First-principles data

Crystal  Symmetry  System  Functional  Remark  Result
monoclinic hafnium oxide  P2₁/c  (S_O–Sc_Hf) defect complex  r²SCAN  the host may rearrange around S_O–Sc_Hf(+7); S_O–Sc_Hf(+7) may not be converged; a level of S_O–Sc_Hf may be missing  metastable transition level (+7/+6) above Ev 0.69 eV
sapphire (alumina)  -  Cuᵢ  PBE0  the host may rearrange around Cu_i(-1)  metastable acceptor level (0/-1) above Ev 7.14 eV
quartz (silica)  P3₂21  (S_O–Sn_Si) defect complex  HSE06  -  metastable double donor level (+2/+1) above Ev 0.76 eV; metastable double donor level (+2/+1) below Ec 7.02 eV
wurtzite beryllium oxide  P6₃mc  (B_Be–Li_Be) defect complex  r²SCAN  some electrons of B_Be–Li_Be(-4) may be the host's own; B_Be–Li_Be(-4) may not be converged  metastable transition level (-3/-4) above Ev 7.88 eV